compound	space group	case	functional	remark	result
Cr2Zn	#139	-	DFT (PBEsol)	not the ground state; doubtful	density of states within about 0.2 eV of the Fermi level 0.796 states/eV per atom; mean Fermi velocity 2.063 10⁵ m/s
CsNaCdSnS4	#82	-	DFT (PBEsol)	-	elastic constant C13 19.17 GPa; elastic constant C33 26.10 GPa; elastic constant C44 10.28 GPa; Poisson's ratio (Hill average) 0.316; longitudinal speed of sound in a polycrystal 3.363 km/s; transverse speed of sound in a polycrystal 1.745 km/s
Se	#152	+1.5% shear strain between [11-20] and [0001]	rev-vdW-DF2	-	lowest optical phonon at the zone centre (negative if imaginary) 121.5 cm⁻¹
TiNbAl2	#31	-	DFT (PBEsol)	-	volume 16.1 Å³ per atom
Cu2SiSe3	#9	-	PET-OMat-S (machine-learned potential)	-	volume 21.3 Å³ per atom
ordered W0.8Mo0.2	#69	-	r2SCAN meta-GGA	-	volume 15.9 Å³ per atom
Sb2OSSe	#12	-	HSE06+D3(BJ)	-	volume 21.2 Å³ per atom
A15 V3As	#223	-	BEEF-vdW	-	formation energy -0.43 eV per atom